Simulation summary

1. antifluorite Li2S [Fm-3m], +3.6% (110) biaxial strain: GGA-PBE density 1.557 g/cm³, mean distance to the nearest neighbour 2.481 Å, shortest distance from Li to its first shell of neighbours 2.481 Å, longest distance from Li to its first shell of neighbours 2.552 Å, strain normal to the (110) plane -1.470 % [lab value: unstrained Li2S (Fm-3m): density 1.66 g/cm³ (given as specific gravity)]
2. ordered SnS0.125Se0.875 [Pm]: rev-vdW-DF2 density 5.921 g/cm³, mean distance to the nearest neighbour 2.758 Å, lattice constant a 8.847 Å, lattice constant b 4.183 Å, lattice constant c 11.63 Å, β of the conventional cell 90.01 °